First-principles data

| crystal | symmetry | functional | average volume per atom [Å3/atom] |
|---|---|---|---|
| TaW | Pm-3m, no. 221 | DFT-r2SCAN | 16.8 |